Simulation summary

With ωB97M-V/SMD//B3LYP-D4 with no outer waters, we obtain for aqueous-phase [Pt(OH)₂(H₂O)₂] (square planar, S = 0) a HOMO energy of -8.752 eV, a LUMO energy (may be a diffuse state) of 0.749 eV, a continuum solvation energy of -140.2 kJ/mol and a dipole moment of 8.93 D.

Calculations on the O interstitial solute at the 77° (9 5̄ 4̄ 3̄)/(3̄ 8 5̄ 7̄) asymmetric GB in hcp-Ru (site at rank 60 of 116 in descending stability according to a machine-learned interatomic potential, solute atoms per area 1.09 nm⁻²) with r2SCAN (remark: not checked against measurements) yield a segregation energy from its most stable site in bulk Ru (negative if bound) of -0.61 eV.

Calculations on a full inhibitor layer of butanethiol (bound by BuSH → C4H9S* + H*) on bare TiC(100) (1.21 nm² cell, 2.5 molecules per nm²) with rev-vdW-DF2//r²SCAN+rVV10 (remark: r2SCAN+rVV10 missed its lab check on layers' densities and losses) yield a mean reaction energy per molecule of -1.31 eV and a reaction energy of putting back the most weakly held molecule of -1.13 eV.

With r2SCAN, we obtain for I (space group Immm) (axes a < b < c) (remark: without dispersion, so weakly bound layers or chains may lie too far apart; the lattice has imaginary phonons at 295 K in one or more functionals) a lattice constant a of 2.954 Å, a lattice constant b of 3.818 Å and a lattice constant c of 7.697 Å.

Calculations on the initial uptake of tricarbonyl(trimethylenemethane)ruthenium after the inhibitor butanal (100 Pa; a full layer wherever it stays) on bare Ru(0001) versus amorphous TiO2 with 4.1 OH per nm² (precursor at 10 Pa) with transition-state theory on optB88-vdW//r²SCAN+rVV10 (no better than guessing on published processes) (remark: r2SCAN+rVV10 missed its lab check on sticking probabilities; first steps on ideal surfaces, not a film's selectivity; one patch of a glass that a learned potential made; this approach missed its lab check on selectivity; uptake on Ru(0001) may be too high; uptake on TiO2 is rough) yield a log10 of the uptake rate on Ru(0001) over that on TiO2 (150 °C) of -2.5 and a log10 of the uptake rate on Ru(0001) over that on TiO2 (250 °C) of -1.9.

Calculations on H on C's site in C (space group Fd-3m) (with the pure elements as reservoirs) with r²SCAN with HSE06 band edges (remark: not checked against measurements) yield a formation energy with Fermi level in mid gap of 5.17 eV and a most stable charge with Fermi level in mid gap of -1 e.

Calculations on a two-atom system of uncharged Fe and Ru in free space (lowest-energy state found, zero impact parameter, as a function of c.m. collision energy) with scalar-relativistic MP2 (remark: not checked against measurements; less sure, as one determinant describes the pair poorly) yield a distance of closest approach (at 100 eV) of 0.999 Å.

Calculations on a Ga atom (with a share of the trapped electrons; neighbours O at 1.85, 1.88 and 1.90 Å; nearest metal In at 2.64 Å; 1.59 Å from the defect) at an O vacancy (charge 0; the missing O was bonded to 1 In, 1 Ga and 1 Zn; nearest metals In at 1.4 Å, Ga at 1.6 Å, Zn at 2.3 Å, Zn at 2.8 Å and Zn at 3.0 Å) in amorphous InGaZnO₄ (a-InGaZnO₄) with HSE06 ΔSCF on r²SCAN geometries (remark: not checked against measurements; a learned potential made the glass) yield a core-level Ga 2p binding-energy shift (relative to its element's mean in the defect-free film) of -0.35 eV.